DFT results

BaPtSi₃ in I4mm; PBEsol; formation energy -0.71 eV per atom
Ag₂SnGeCl₆ in R3; SevenNet-0 (machine-learned potential); lowest optical phonon at the zone centre (negative if imaginary) 17.01 cm⁻¹
PdAuZn in I4mm; HSE06; density of states within about 0.2 eV of the Fermi level 0.240 states/eV per atom; mean Fermi velocity 10.52 10⁵ m/s
ScAuAg in I4mm; BEEF-vdW; volume 19.3 Å³ per atom
Sr₂CaAl in P4mm; OFR2; volume 38.7 Å³ per atom
CuIrNi₂Al₄ in Pmm2; r²SCAN; density 7.987 g/cm³; mean distance to the nearest neighbour 2.489 Å; lattice constant a 2.920 Å; lattice constant b 4.141 Å; lattice constant c 8.272 Å; mean distance from the Cu site to its 14 nearest neighbours 2.716 Å
BaMgAsBr in P4/nmm; LDA (remark: doubtful); static dielectric constant 16.2
Sr₂CuIrIn₄ in Amm2; PET-OMat-S (machine-learned potential); shear modulus (Hill average) 22.60 GPa; Young's modulus (Hill average) 58.82 GPa; Poisson's ratio (Hill average) 0.301; longitudinal speed of sound in a polycrystal 3.260 km/s; transverse speed of sound in a polycrystal 1.739 km/s; elastic Debye temperature 198.6 K
MgZn₂O₃ in I4̄m2, biaxially strained by +2% in the (001) plane; PBEsol; volume 11.9 Å³ per atom
MgAu₂GeS₂Se₂ in C2; r²SCAN; hole mass (harmonic mean over directions) 0.409 m_e
Ca2HgO3 in R-3m; PET-OMat-S+D3(BJ) (machine-learned potential) (remark: without LO-TO splitting); highest zone-center phonon 672 cm⁻¹
V6Mo3Al2Zn in Immm; r2SCAN+SOC; density of states within about 0.4 eV of the Fermi level 0.983 states/eV per atom
VAu3 in I4/mmm; BLYP (remark: not the ground state); density of states within about 0.2 eV of the Fermi level 1.075 states/eV per atom; mean Fermi velocity 2.537 10⁵ m/s; spin polarisation near the Fermi level 55.21 %; largest spin moment on one atom 2.314 μB
Al3P2As in I-4m2, +1.5% biaxial strain in the (001) plane; MN15-L; calculated band gap 1.77 eV
VNi₆Cd in P4/mmm; r²SCAN; density of states within about 0.2 eV of the Fermi level 0.872 states/eV per atom
TaNbPt₂Pd₈ in C2/m, +1.5% axial strain in the [100] direction; LDA; calculated band gap 0.00 eV
LaScAuSi₂ in I4̄m2; PBEsol; bulk modulus 101 GPa
Ba₂CaPbTe₄ in P2/m; r²SCAN (remark: doubtful); electron effective mass 0.42 electron masses
Lu₂In in P6₃/mmc; SevenNet-l3i5 (machine-learned potential) (remark: without LO-TO splitting); highest zone-center phonon 114 cm⁻¹
ordered SnSe₁.₂₅S₀.₇₅ in Cm; PBEsol+D3(BJ) (remark: doubtful); hole mass (harmonic mean over directions) 0.675 m_e
Sr₂Lu₂AgAuS₆ in Amm2; PET-OMAD-S (machine-learned potential); formation energy -1.52 eV per atom
Zn2SiSeS3 in P1; r²SCAN; density 3.800 g/cm³; mean distance to the nearest neighbour 2.219 Å; lattice constant a 5.211 Å; lattice constant b 5.240 Å; lattice constant c 6.445 Å; mean distance from the Zn site to its 4 nearest neighbours 2.373 Å
Cd3HgS4 in P-43m; PET-OMat-S (machine-learned potential); energy of mixing from CdS and HgS in the F-43m structure 1.892 meV/atom
PbCdSn₂Te₄ in Pmmm; HSE06; volume 31.6 Å³ per atom